Simulation summary

compound & symmetry & theory & remark & result \\
\hline
intermetallic La$_6$NiSn$_2$ & Fm$\bar{3}$m & DFT (r2SCAN) & - & atomic volume 31.0 Å³ per atom \\
Ag$_5$CaSbO$_6$ & P$\bar{3}$1c & DFT (r2SCAN) & - & formation energy -1.10 eV/atom \\
strontium vanadium oxide (Sr$_4$V$_2$O$_9$) & P$\bar{3}$c1 & r2SCAN shifted to the HSE06 gap & - & long-wavelength limit of the optical refractive index n$_∞$ 2.09; high-frequency dielectric constant 4.36; n(589 nm) 2.17; static electronic birefringence 0.068; birefringence (λ = 589 nm) 0.080; Abbe number 17 \\
francium zinc fluoride (Fr$_3$ZnF$_6$) & Fm$\bar{3}$m & DFT (r2SCAN) & - & real part of the relative permittivity at 633 nm 1.8; imaginary permittivity ε″ at 633 nm 0.08 \\
Rb$_5$Te$_2$I$_2$ & Cmce & r2SCAN+rVV10 & - & magnetization 0.029 T \\
barium calcium vanadium oxide (BaCa$_2$V$_2$O$_8$) & R$\bar{3}$ & DFT (r2SCAN) & - & bulk elastic modulus 89 GPa \\
Li4Pa3Se8 & R-3m & hybrid DFT (HSE06) & - & computed band gap 2.07 eV \\
cesium gold silicide (Cs$_2$Au$_2$Si) & C2/c & hybrid DFT (HSE06) & - & computed electronic band gap E$_g$ with SOC included 0.00 eV \\
barium plutonium bromide (BaPuBr$_6$) & R$\bar{3}$ & r2SCAN+rVV10 & - & m$_e$* 15.00 mₑ \\
yttrium aluminum chloride (YAl$_3$Cl$_{12}$) & P3$_1$12 & r2SCAN+rVV10 & - & n-type DOS effective mass 14 mₑ; effective density of states in the conduction band at 300 K 1.3e+21 cm^-3; splitting between the lowest and second-lowest conduction bands 0.00 eV; effective hole mass 42 mₑ; valence-band density-of-states effective mass 14 mₑ; hole effective density of states (Nv) at 300 K 1.3e+21 cm^-3 \\
ZnKPS$_4$ & P2$_1$/m & r2SCAN+rVV10 & - & electron mass parallel to the b-axis 0.72 mₑ; effective mass of electrons in the [101] direction 0.97 mₑ; electron effective mass along a direction 23° from [100] 8.8 mₑ \\
lanthanum gold gallium antimonide (La$_2$Au$_4$Ga$_3$Sb) & P$\bar{4}$m2 & DFT (r2SCAN) & - & Ga 4s orbital occupancy per atom 1.3; centre of gravity of the occupied Ga 4s states with respect to the Fermi energy -6.43 eV; Ga 4p orbital occupancy per atom 2.3; centre of gravity of the occupied Ga 4p states with respect to the Fermi energy -3.09 eV; Sb 5s orbital occupancy per atom 1.6; centre of gravity of the occupied Sb 5s states with respect to the Fermi energy -9.80 eV \\
SrPd3Si & P4/nmm & DFT (r2SCAN) & - & imaginary part of the interband dielectric function at 3 eV 11; imaginary part of the interband dielectric function at 5 eV 4.7 \\
Mg2GaCr3S8 & R-3m & DFT (r2SCAN) & - & formation energy -1.18 eV/atom \\
intermetallic ZrRh$_5$In$_4$ & P4/mmm & DFT (r2SCAN) & elastically unstable & density 10.6 g/cm3 \\
FeSeO4 & Pnma & r2SCAN+U & - & E$_{hull}$ 76 meV per atom; density 4.24 g/cm3 \\